First-principles data

1. Mn substituting for Al at the Σ5 (310)[001] symmetric tilt grain boundary in CsCl-type IrAl, one solute atom per 0.85 nm²: PBEsol (remark: not checked against measurements) segregation energy from a substitutional site in bulk IrAl (negative if bound) (most stable site) 0.04 eV